Si, (H(i) + Pd(Si)) complex, charge 0, spin 1/2, about C1 symmetry, nucleus: Pd with 1 H at 1.66 Å and 4 Si at 2.33 to 2.44 Å, part of the defect, 2.41 Å from the atom with the most spin by HSE -> net spin on the atom (in its Voronoi cell) 0.185 electrons, net p spin on the atom (in its PAW sphere) 0.034 electrons, net d spin on the atom (in its PAW sphere) 0.057 electrons